Computed values

According to r2SCAN shifted to the HSE06 gap, SmZrF7 (space group P2_1, no. 4) has a n_∞ of 1.47, a high-frequency relative permittivity of 2.17, an index of refraction at 589 nm of 1.48, a static electronic birefringence of 0.013, a birefringence value (Δn) at λ = 589 nm of 0.014 and a V-number of 81. At the r2SCAN shifted to the HSE06 gap level, BaNbAsO6 (space group P312, no. 149) shows a n_∞ of 1.93, a high-frequency relative permittivity of 3.72, an index of refraction at 589 nm of 1.97, a static electronic birefringence of 0.100, a birefringence value (Δn) at λ = 589 nm of 0.113 and a V-number of 31. At the r2SCAN shifted to the HSE06 gap level, TiP2S6 (space group Fdd2, no. 43) shows a n_∞ of 2.40, a high-frequency relative permittivity of 5.77, an index of refraction at 589 nm of 2.74, a static electronic birefringence of 0.288, a birefringence value (Δn) at λ = 589 nm of 0.509 and an E_onset (direct absorption, α = 1/μm) of 2.41 eV. According to r2SCAN shifted to the HSE06 gap with spin–orbit coupling, Rb3NaCe2Te6 (space group C2/m, no. 12) has a n_∞ of 2.63, a high-frequency relative permittivity of 6.94, an index of refraction at 589 nm of 2.55, a static electronic birefringence of 0.312, a birefringence value (Δn) at λ = 589 nm of 0.046 and an E_onset (direct absorption, α = 1/μm) of 1.35 eV. At the r2SCAN shifted to the HSE06 gap level, Nd2O2(O2) (space group C2/m) shows a n_∞ of 1.96, a high-frequency relative permittivity of 3.83, an index of refraction at 589 nm of 1.99, a static electronic birefringence of 0.101, a birefringence value (Δn) at λ = 589 nm of 0.109 and a V-number of 43. At the r2SCAN shifted to the HSE06 gap with spin–orbit coupling level, SrCa5Te6 (space group C2/m, no. 12) shows a n_∞ of 2.41, a high-frequency relative permittivity of 5.82, an index of refraction at 589 nm of 2.60, a static electronic birefringence of 0.000, a birefringence value (Δn) at λ = 589 nm of 0.000 and an E_onset (direct absorption, α = 1/μm) of 3.09 eV. At the r2SCAN+U shifted to the HSE06 gap level, YFeTeO6 (space group P-31c, no. 163) shows a n_∞ of 1.94, a high-frequency relative permittivity of 3.78, an index of refraction at 589 nm of 1.99, a static electronic birefringence of 0.079, a birefringence value (Δn) at λ = 589 nm of 0.089 and a V-number of 30. At the r2SCAN shifted to the HSE06 gap level, WZ aluminum arsenide shows a n_∞ of 2.85, a high-frequency relative permittivity of 8.10, an index of refraction at 589 nm of 3.10, a static electronic birefringence of 0.049, a birefringence value (Δn) at λ = 589 nm of 0.069 and an E_onset (direct absorption, α = 1/μm) of 2.98 eV. Experiment gives AlAs (F-43m) an electronic permittivity of 8.16 (300 K). Experiment gives AlAs (sphalerite, F-43m) a refractive index of 3.2 (at 540 nm). At the r2SCAN+U shifted to the HSE06 gap level, Ba2AcMoO6 (space group P2_1/c, no. 14) shows a n_∞ of 2.19, a high-frequency relative permittivity of 4.77, an index of refraction at 589 nm of 1.87, a static electronic birefringence of 0.037, a birefringence value (Δn) at λ = 589 nm of 0.368 and an E_onset (direct absorption, α = 1/μm) of 1.85 eV. According to r2SCAN+rVV10 shifted to the HSE06 gap, Pb4SeS3 (space group R-3m) has a n_∞ of 3.80, a high-frequency relative permittivity of 14.5, an index of refraction at 589 nm of 4.71, a static electronic birefringence of 0.003, a birefringence value (Δn) at λ = 589 nm of 0.001 and an E_onset (direct absorption, α = 1/μm) of 0.94 eV. According to r2SCAN+U shifted to the HSE06 gap, FrUI6 (space group C2) has a n_∞ of 2.01, a high-frequency relative permittivity of 4.05, an index of refraction at 589 nm of 2.13, a static electronic birefringence of 0.014, a birefringence value (Δn) at λ = 589 nm of 0.506 and an E_onset (direct absorption, α = 1/μm) of 1.78 eV. According to r2SCAN+U shifted to the HSE06 gap, Sr18Ni13O42 (space group P1, no. 1) has a n_∞ of 2.27, a high-frequency relative permittivity of 5.14, an index of refraction at 589 nm of 2.45, a static electronic birefringence of 0.191, a birefringence value (Δn) at λ = 589 nm of 0.257 and an E_onset (direct absorption, α = 1/μm) of 2.64 eV. At the r2SCAN shifted to the HSE06 gap level, Ga3Al2P3S3 (space group Pmm2, no. 25) shows a n_∞ of 2.56, a high-frequency relative permittivity of 6.56, an index of refraction at 589 nm of 2.72, a static electronic birefringence of 0.020, a birefringence value (Δn) at λ = 589 nm of 0.032 and an E_onset (direct absorption, α = 1/μm) of 3.33 eV. According to r2SCAN shifted to the HSE06 gap, La3ScO6 (space group Cmc2_1, no. 36) has a n_∞ of 1.97, a high-frequency relative permittivity of 3.87, an index of refraction at 589 nm of 2.00, a static electronic birefringence of 0.020, a birefringence value (Δn) at λ = 589 nm of 0.021 and a V-number of 39. According to r2SCAN shifted to the HSE06 gap, NaVIO6 (space group P312, no. 149) has a n_∞ of 2.00, a high-frequency relative permittivity of 3.98, an index of refraction at 589 nm of 2.08, a static electronic birefringence of 0.262, a birefringence value (Δn) at λ = 589 nm of 0.335 and a V-number of 11. According to r2SCAN shifted to the HSE06 gap, In(SeO3)F (space group P2_1/m, no. 11) has a n_∞ of 1.76, a high-frequency relative permittivity of 3.11, an index of refraction at 589 nm of 1.79, a static electronic birefringence of 0.193, a birefringence value (Δn) at λ = 589 nm of 0.209 and a V-number of 38. According to r2SCAN+rVV10 shifted to the HSE06 gap, NaTlNpCl6 (space group P-31c, no. 163) has a n_∞ of 1.78, a high-frequency relative permittivity of 3.15, an index of refraction at 589 nm of 1.82, a static electronic birefringence of 0.004, a birefringence value (Δn) at λ = 589 nm of 0.003 and a V-number of 22. According to r2SCAN+rVV10 shifted to the HSE06 gap, C26H10F2N4Se2 (space group P-1, no. 2) has a n_∞ of 2.43, a high-frequency relative permittivity of 5.92, a static electronic birefringence of 1.000, a birefringence value (Δn) at λ = 589 nm of 1.036, an E_onset (direct absorption, α = 1/μm) of 0.88 eV and a calculated optical absorption onset relative to E_g of 0.07 eV. At the r2SCAN+rVV10 shifted to the HSE06 gap level, Tl(NO3)3·3H2O (space group R-3) shows a n_∞ of 1.71, a high-frequency relative permittivity of 2.93, an index of refraction at 589 nm of 1.74, a static electronic birefringence of 0.086, a birefringence value (Δn) at λ = 589 nm of 0.091 and a V-number of 34. At the r2SCAN shifted to the HSE06 gap level, InO(OH) (space group P213) shows a n_∞ of 1.94, a high-frequency relative permittivity of 3.78, an index of refraction at 589 nm of 1.99, a V-number of 27, an E_onset (direct absorption, α = 1/μm) of 3.53 eV and a calculated optical absorption onset relative to E_g of 0.17 eV. According to r2SCAN shifted to the HSE06 gap with spin–orbit coupling, LuBi3O6 (space group R-3, no. 148) has a n_∞ of 2.32, a high-frequency relative permittivity of 5.39, an index of refraction at 589 nm of 2.45, a static electronic birefringence of 0.084, a birefringence value (Δn) at λ = 589 nm of 0.134 and a V-number of 12. According to r2SCAN+U shifted to the HSE06 gap, Sc2V2O7 (space group C2/m, no. 12) has a n_∞ of 2.59, a high-frequency relative permittivity of 6.73, a static electronic birefringence of 1.265, a birefringence value (Δn) at λ = 589 nm of 2.044, an E_onset (direct absorption, α = 1/μm) of 1.53 eV and a calculated optical absorption onset relative to E_g of 0.25 eV. At the r2SCAN+rVV10 shifted to the HSE06 gap level, CsAuBr2Cl (space group I4/mmm, no. 139) shows a n_∞ of 3.33, a high-frequency relative permittivity of 11.1, a static electronic birefringence of 1.834, a birefringence value (Δn) at λ = 589 nm of 0.924, an E_onset (direct absorption, α = 1/μm) of 0.80 eV and a calculated optical absorption onset relative to E_g of 0.04 eV. According to r2SCAN shifted to the HSE06 gap, Ag2PdPt3S8 (space group P2/m) has a n_∞ of 3.87, a high-frequency relative permittivity of 15.0, an index of refraction at 589 nm of 3.98, a static electronic birefringence of 0.487, a birefringence value (Δn) at λ = 589 nm of 0.761 and an E_onset (direct absorption, α = 1/μm) of 1.12 eV. At the r2SCAN+rVV10 shifted to the HSE06 gap level, La3AlCrSe7 (space group P1) shows a n_∞ of 2.64, a high-frequency relative permittivity of 6.96, an index of refraction at 589 nm of 2.42, a static electronic birefringence of 0.117, a birefringence value (Δn) at λ = 589 nm of 1.016 and an E_onset (direct absorption, α = 1/μm) of 1.83 eV. At the r2SCAN+U shifted to the HSE06 gap level, K2MgMnF6 (space group P4/mmm, no. 123) shows a n_∞ of 1.44, a high-frequency relative permittivity of 2.08, an index of refraction at 589 nm of 1.45, a static electronic birefringence of 0.008, a birefringence value (Δn) at λ = 589 nm of 0.009 and a V-number of 96. At the r2SCAN shifted to the HSE06 gap level, GaPOS3 (space group P1, no. 1) shows a n_∞ of 2.13, a high-frequency relative permittivity of 4.56, an index of refraction at 589 nm of 2.21, a static electronic birefringence of 0.239, a birefringence value (Δn) at λ = 589 nm of 0.276 and a V-number of 21. According to r2SCAN+rVV10 shifted to the HSE06 gap, AmSn3I8 (space group P3m1, no. 156) has a n_∞ of 2.45, a high-frequency relative permittivity of 6.02, an index of refraction at 589 nm of 2.57, a static electronic birefringence of 0.118, a birefringence value (Δn) at λ = 589 nm of 0.056 and an E_onset (direct absorption, α = 1/μm) of 1.64 eV. At the r2SCAN+rVV10 shifted to the HSE06 gap level, C12H14O4S3 (space group P-1, no. 2) shows a n_∞ of 1.82, a high-frequency relative permittivity of 3.30, an index of refraction at 589 nm of 1.88, a static electronic birefringence of 0.351, a birefringence value (Δn) at λ = 589 nm of 0.431 and a V-number of 15. According to r2SCAN+rVV10 shifted to the HSE06 gap, K2LiAgTe2 (space group Ibam, no. 72) has a n_∞ of 2.30, a high-frequency relative permittivity of 5.27, an index of refraction at 589 nm of 2.50, a static electronic birefringence of 0.032, a birefringence value (Δn) at λ = 589 nm of 0.058 and an E_onset (direct absorption, α = 1/μm) of 2.51 eV. At the r2SCAN+rVV10 shifted to the HSE06 gap level, Rb2Pm2NpS6 (space group C2/m, no. 12) shows a n_∞ of 2.09, a high-frequency relative permittivity of 4.36, an index of refraction at 589 nm of 2.17, a static electronic birefringence of 0.157, a birefringence value (Δn) at λ = 589 nm of 0.192 and a V-number of 16. At the r2SCAN+rVV10 shifted to the HSE06 gap level, Na2BiSnCl8 (space group P2/m, no. 10) shows a n_∞ of 2.19, a high-frequency relative permittivity of 4.79, an index of refraction at 589 nm of 1.92, a static electronic birefringence of 0.677, a birefringence value (Δn) at λ = 589 nm of 0.223 and an E_onset (direct absorption, α = 1/μm) of 1.06 eV.